First-principles data

| Formula | Method | Remark | Result |
|---|---|---|---|
| reaction Mo((CH3)3CN)2(N(CH3)2)* → Mo((CH3)3CN)2* + N(CH3)2* on Mo(321) | rev-vdW-DF2 | this method missed its lab check | activation barrier from the adsorbed reactant 0.59 eV |
| loss of one H atom from adsorbed CH$_{3}$C(CH$_{3}$)C(CH$_{3}$)CH$_{3}$ to the Ru(10$\bar{1}$1) surface, leaving CH$_{3}$C(CH$_{2}$)C(CH$_{3}$)CH$_{3}$* and H* | r²SCAN+rVV10//rev-vdW-DF2 | the same calculation in rev-vdW-DF2 missed its lab check | activation barrier from the adsorbed reactant 0.20 eV; energy of the transition state relative to the gas-phase reactant -1.63 eV |
| the reaction BHCl* → BCl* + H* on Rh(111) | RPBE//rev-vdW-DF2 | the saddle is mainly another motion than the bond's breaking | activation barrier from the adsorbed reactant 0.03 eV |
| B–H bond scission of BH* to B* + H* over Ir(111) | r²SCAN+rVV10//rev-vdW-DF2 | the same calculation in rev-vdW-DF2 missed its lab check | activation barrier from the adsorbed reactant 0.27 eV |